First-principles data

amorphous In-Zn-O with In:Zn = 1:2, Zn atom (bonded to 4 O; 3.73 Å from the defect) at interstitial H (charge +1; as a hydroxyl; nearest metals Zn at 2.3 Å, Zn at 2.5 Å, Zn at 2.5 Å, In at 2.6 Å and Zn at 2.7 Å) by HSE06 on r2SCAN geometries (remark: such values missed their lab check; a learned potential made the glass) -> quadrupole coupling C_Q of ⁶⁷Zn 15.0 MHz
amorphous Ga-Zn-O with Ga:Zn = 1:5, Zn atom (bonded to 3 O; 3.62 Å from the defect) at an O vacancy (charge +2; the missing O was bonded to 4 Zn; nearest metals Zn at 1.6 Å, Zn at 1.9 Å, Zn at 2.2 Å, Zn at 2.5 Å and Zn at 3.1 Å) by HSE06 on r2SCAN geometries (remark: such values missed their lab check; a learned potential made the glass; includes a lasting rearrangement of the glass) -> quadrupole coupling C_Q of ⁶⁷Zn 54.8 MHz
amorphous Ga-Zn oxide (Ga:Zn = 1:2), Zn atom (bonded to 4 O and 1 H; to 4 O without the defect; 1.97 Å from the defect) at interstitial H (charge -1; as H on metal; nearest metals Zn at 1.6 Å, Zn at 2.0 Å, Zn at 2.4 Å, Ga at 2.5 Å and Ga at 2.9 Å) by HSE06 on r2SCAN geometries (remark: such values missed their lab check; a learned potential made the glass; usually not the lowest form at this charge; includes a lasting rearrangement of the glass) -> quadrupole coupling C_Q of ⁶⁷Zn -26.8 MHz
amorphous Ga-Zn oxide (Ga:Zn = 1:1), Zn atom (bonded to 4 O; 2.92 Å from the defect) at an O vacancy holding two H (charge 0; as two H on metals; the missing O was bonded to 2 Ga and 1 Zn; nearest metals Ga at 1.8 Å, Zn at 2.0 Å, Zn at 3.0 Å, Zn at 3.1 Å and Ga at 3.2 Å) by r²SCAN (remark: such values missed their lab check; a learned potential made the glass; includes a lasting rearrangement of the glass) -> quadrupole coupling C_Q of ⁶⁷Zn -18.8 MHz, field-gradient asymmetry η 0.67